When C₁₈H₁₂N₆O₄Zn (C2) is calculated with r²SCAN+rVV10, the field gradient Vzz (Zn) is 2.67 ×10²¹ V/m², the field gradient's asymmetry (Zn) is 0.10, the quadrupole coupling size (Zn) is 7.87 MHz and the highest NQR line (Zn) is 2.35 MHz.
When YNiGe₃ (Cmmm) is calculated with r²SCAN, the absorption of a small sphere in water (400 to 700 nm) is 14 μm²/μm³ and the absorption of a small sphere in water (700 to 1350 nm) is 4.3 μm²/μm³.
When CaLa₂Mg₅ (I4/mmm) is calculated with r²SCAN, the colour CIELAB (L*) is 84, the colour CIELAB (a*) is -2, the colour CIELAB (b*) is 6 and the colour CIELAB (C*) is 6.
When BaSr2Ca5 (Pbam) is calculated with r²SCAN, the volume is 49.1 Å³ per atom.